With HSE, we obtain for BeHg₃S₄ (001) [I4̄2m] (outermost layer a half-occupied layer of Hg, subsurface 2 S, from the bulk band edges) an E_vac − E_CBM of 4.57 eV.
With r²SCAN, we obtain for GaLaOS₂ (111) [Pbcm] (outermost layer GaS₂, subsurface O, from the bulk band edges) an E_vac − E_CBM of 3.60 eV.
Calculations on MoInO₄ (010) [Cmmm] (outermost layer O, subsurface InMoO₂, from the bulk band edges) with r2SCAN+U yield an E_vac − E_CBM of 4.74 eV.
With HSE, we obtain for Th₂O₉P₂ (100) [Cmce] (outermost layer 2 O, subsurface Th₂O₅P₂, from the bulk band edges) an E_vac − E_CBM of 1.32 eV.
With r²SCAN, we obtain for ScY₃O₆ (100) [Cmc2₁] (outermost layer Y, subsurface 2 O, from the bulk band edges) an E_vac − E_CBM of -0.36 eV.
Calculations on CaSeO₃ (101̄) [P2₁/c] (outermost layer O, subsurface O and CaO, from the bulk band edges) with r²SCAN yield an E_vac − E_CBM of 2.08 eV.
With r2SCAN+U, we obtain for MnNiCa₃O₆ (112̄0) [R3̄c] (outermost layer 2 Ca, subsurface 2 O, from the bulk band edges) an E_vac − E_CBM of 1.22 eV.
With r²SCAN, we obtain for PdBaF₄ (001) [I4/mcm] (outermost layer a half-occupied layer of Pd, subsurface 2 F, from the bulk band edges) an E_vac − E_CBM of 5.28 eV.
With HSE, we obtain for Zr₆Rb₄CCl₁₈ (110) [C2/m] (outermost layer Rb, subsurface Cl and Cl, from the bulk band edges) an E_vac − E_CBM of 2.92 eV.
With HSE, we obtain for the (110) surface of CaScO(BO3) [Pnma] (ending in half a plane of O over O, from the bulk band edges) an E_vac − E_CBM of 0.11 eV.
With r2SCAN+U, we obtain for WCoCa₂O₆ (101̄) [P2₁/c] (outermost layer O, subsurface O, from the bulk band edges) an E_vac − E_CBM of 3.51 eV.
With HSE, we obtain for GaInCuAgTe₄ (001) [I4̄] (outermost layer a half-occupied layer of Te, subsurface AgGa, from the bulk band edges) an E_vac − E_CBM of 3.75 eV.